Q: What does transition-state theory on rev-vdW-DF2//r²SCAN+rVV10 give for the reaction Mo(CO)6 → Mo(CO)5* + CO at a full inhibitor layer of HCOOH (bound by HCOOH + OH* → CHO2* + H2O; 4.5 per nm²) on amorphous Al2O3 with 7.2 OH/nm² (1.11 nm² cell, gas at 10 Pa) (remark: not checked against measurements; from a constrained structure, not a true saddle; one patch of a glass that a learned potential made; the slab has a lower form; with estimated vibrations)?
A: The log10 of the net rate per site in s⁻¹, ignoring competing reactions (150 °C) is -25.8, the log10 of the net rate per site in s⁻¹, ignoring competing reactions (250 °C) is -20.8 and the log10 of the net rate per site in s⁻¹, ignoring competing reactions (350 °C) is -17.5.

Q: What does hybrid DFT (HSE06) give for an O vacancy with added 2 F near the interface of amorphous Al2O3 on amorphous InGaZnO4 (6.4 Å into the amorphous InGaZnO4 from interface 1) (remark: one site in one model; not checked against measurements)?
A: The binding energy (positive if bound) relative to 2 free F atoms (charge 0 before and after) is 8.60 eV.

Q: What does harmonic transition-state theory on RPBE//rev-vdW-DF2 give for the reaction Si2H6* → SiH3SiH2* + H* on Mo(110) precovered with 5.3 Cl per nm² (1.12 nm² cell) (remark: an adsorbate has partly split; it may split as it lands)?
A: The log10 of the forward rate constant in s⁻¹ (200 °C) is 12.1, the log10 of the forward rate constant in s⁻¹ (300 °C) is 12.3 and the log10 of the forward rate constant in s⁻¹ (400 °C) is 12.5.

Task: estimate the scalar-relativistic r²SCAN result for the isolated neutral Sc–Pd diatomic system (lowest electronic state found).
Answer: energy of the next electron configuration found above the lowest (1.2 Å apart) 0.38 eV, energy of the next electron configuration found above the lowest (1.3 Å apart) 0.10 eV, energy of the next electron configuration found above the lowest (1.4 Å apart) 0.15 eV, energy of the next electron configuration found above the lowest (1.5 Å apart) 0.37 eV, energy of the next electron configuration found above the lowest (1.6 Å apart) 0.55 eV and energy of the next electron configuration found above the lowest (1.8 Å apart) 0.34 eV

Q: What does hybrid DFT (HSE06) give for free-standing 1T-SnS2 monolayer with N at the S site (remark: such values missed their lab check)?
A: The transition level above valence band (0/-1) is 1.57 eV, the transition level below conduction band (0/-1) is 0.95 eV and the transition level relative to the vacuum level (0/-1) is -5.87 eV.

Q: What does ωB97X-D3(BJ) give for gaseous ZrCl(OH)2⁻ (singlet, anion of: chlorodihydroxozirconium)?
A: The zero-point energy is 0.652 eV, the lowest harmonic wavenumber is 80 cm-1 and the highest harmonic wavenumber is 3825 cm-1.

Q: What does harmonic transition-state theory on RPBE//rev-vdW-DF2 give for the surface reaction Rh(cyclo[C(CHCH3)CHCHCHCH])(cod)(ads) → Rh(cod)(ads) + cyclo[C(CHCH3)CHCHCHCH](ads) on Rh(111) (cod: 1,5-cyclooctadiene)?
A: The log10 of the forward rate constant in s⁻¹ (200 °C) is 13.0, the log10 of the forward rate constant in s⁻¹ (300 °C) is 13.1, the log10 of the forward rate constant in s⁻¹ (400 °C) is 13.1 and the log10 of the backward rate constant in s⁻¹ (300 °C, per site at unit coverages) is 2.6.

Task: estimate the PBEsol on r²SCAN+rVV10 geometries result for a rutile-type TiO2–ZrO2 superlattice with (100) interfaces (2 and 2 cation planes in turn, stress-free, space group Pc, the ideal rutile cell's axes) (remark: not checked against measurements).
Answer: mean Born effective charge of O along a -2.89 e, mean Born effective charge of O along b -2.92 e and mean Born effective charge of O along c -3.12 e

Task: estimate the hybrid DFT (HSE06) result for hydrogen interstitial near the heterointerface of an amorphous Al2O3 film on amorphous SiO2 (1.5 Å into the amorphous SiO2 from interface 2, bonded to 1 O at charge +1, bonded to 1 Al at charge -1) (remark: one site in one model; a metastable level; its depth differs with its charge; this method missed its lab check; includes rebonding).
Answer: vertical level above valence band of amorphous Al2O3 (charge 0 to -1) 5.19 eV, relaxation energy after the vertical transition (charge 0 to -1) 3.37 eV and mass-weighted displacement ΔQ between the charge states (0/-1) 7.9 amu^½ Å

Task: estimate the CCSD(T)//ωB97X-D3(BJ) result for gaseous Si(iPr)Cl3 (name: trichloro(isopropyl)silane) (remark: not checked against measurements).
Answer: vertical ionization energy 10.87 eV, adiabatic ionization energy 9.85 eV and anion vertical detachment energy 2.39 eV

Task: estimate the ωB97M-V//ωB97X-D3(BJ) result for the gas-phase dissociative electron attachment e⁻ + AgCl(CO) → AgCl⁻ + CO (remark: not checked against measurements).
Answer: thermochemical threshold energy at 0 K -0.44 eV

Q: What does DFT (r2SCAN) give for a Zn atom (with a share of the trapped electrons; neighbours O at 1.93, 1.97 and 2.09 Å; nearest metal Ga at 2.51 Å; 1.72 Å from the defect) at an O vacancy (charge 0; the missing O was bonded to 1 In, 1 Ga and 1 Zn; nearest metals Ga at 1.5 Å, Zn at 1.7 Å, In at 2.3 Å, Zn at 3.0 Å and Zn at 3.2 Å) in InGaZnO4 in a low-density amorphous state at 5.24 g/cm³ (remark: a learned potential made the glass; the structure isn't a minimum in HSE06)?
A: The gain of s electrons in the atom's sphere (relative to the same atom without the defect) is 0.06.